DFT results

According to EAM (force field), the (100) surface plane of Ag4Al5 [No. 139] (12.8 Å film) has a surface energy γ of 1.12 J m⁻².

According to PET-OMat-S (machine-learned potential), the (110) surface plane of Co4Pt4Ni [No. 139] (11.2 Å film) has a surface energy γ of 2.38 J m⁻².

According to HSE03, the (10-10) surface plane of ScRhAs [No. 189] (5.7 Å film) (remark: doubtful: it includes the strain energy of another functional's geometry) has a surface energy γ of 1.70 J m⁻².

According to hybrid DFT (HSE06), the (110) surface of MoCo2Al [Fm-3m] (8.2 Å film) (remark: doubtful: it includes the strain energy of another functional's geometry) has a surface energy γ of 2.66 J m⁻².

At the DFT (r2SCAN) level, the (11-20) surface plane of CdBiSb [No. 156] (6.4 Å film) (remark: doubtful: it includes the strain energy of another functional's geometry) shows a surface energy γ of 0.37 J m⁻².

According to HISS, the (100) surface plane of Ti4NO [No. 109] (10.4 Å film) (remark: doubtful: it includes the strain energy of another functional's geometry) has a surface energy γ of 2.42 J m⁻².

According to hybrid DFT (HSE06), the (110) surface plane of magnesium boron nitride [No. 123] (8.7 Å film) has a surface energy γ of 0.76 J m⁻².

At the DFT (PBEsol) level, the (110) surface plane of Ti5CrRh4 [No. 123] (4.2 Å film) shows a surface energy γ of 2.15 J m⁻².

According to MACE-MPA-0 (machine-learned potential), the (110) surface plane of wolframite-type scandium tantalate (11.0 Å film) has a surface energy γ of 1.33 J m⁻².

At the OFR2 level, the (100) surface plane of ordered Hf0.5Zr0.5Zn2 [No. 71] (4.3 Å film) (remark: doubtful: it includes the strain energy of another functional's geometry) shows a surface energy γ of 1.63 J m⁻².

According to PET-OMat-S (machine-learned potential), the (100) surface plane of YCo2Ge2 [No. 139] (5.8 Å film) has a surface energy γ of 1.70 J m⁻².

At the DFT (PBEsol) level, the (11-20) surface plane of V4InC2As [No. 187] (6.0 Å film) shows a surface energy γ of 2.55 J m⁻².

At the DFT (r2SCAN) level, the (100) surface plane of ordered Cd0.25Zn0.75O [No. 121] (4.7 Å film) shows a surface energy γ of 2.01 J m⁻².

At the hybrid DFT (HSE06) level, the (110) surface plane of pyrite-type SiN2 (9.4 Å film) shows a surface energy γ of 4.79 J m⁻².

According to PET-OMat-S (machine-learned potential), the (001) surface of CrSbSe [P213] (12.6 Å film) has a surface energy γ of 0.59 J m⁻².

According to DFT (PBEsol), the (110) surface plane of CoPd3Ni3 [No. 44] (10.6 Å film) has a surface energy γ of 1.89 J m⁻².